compound & case & functional & remark & result \\
\hline
methylated a-SiO$_{2}$ slab modeling SiOCH, bearing 2.8 Si-CH$_{3}$ groups and 1.4 OH groups per nm² & reaction O-H* + Hf(MeCp)2Me2 → O-Hf(MeCp)2Me* + CH4 (Hf(MeCp)2Me2 = dimethylbis(methylcyclopentadienyl)hafnium), cell footprint 1.45 nm² & r2SCAN+rVV10 & one patch of a glass that a learned potential made; the slab may have a lower form & H-C distance at the transition state (a bond that the reaction forms) 1.51 Å; Hf-O distance at the transition state (a bond that the reaction forms) 2.54 Å; O-H distance at the transition state (a bond that the reaction breaks) 1.11 Å; Hf-C distance at the transition state (a bond that the reaction breaks) 2.43 Å; lower bound on the transition state's imaginary frequency 399 cm-1; zero-point correction to the transition-state energy (relative to the separated reactants) -0.01 eV \\
β-Si$_{3}$N$_{4}$(0001) surface terminated with 6.0 OH nm⁻² and 6.0 NH nm⁻² & reaction O-H* + Mo(C6H6)2 → O-Mo(C6H6)(C6H6·H)*, cell footprint 1.50 nm² & r2SCAN+rVV10 & the slab has a lower form & H-C distance at the transition state (a bond that the reaction forms) 1.13 Å; Mo-O distance at the transition state (a bond that the reaction forms) 3.09 Å; O-H distance at the transition state (a bond that the reaction breaks) 1.88 Å; lower bound on the transition state's imaginary frequency 195 cm-1; zero-point correction to the transition-state energy (relative to the separated reactants) 0.01 eV \\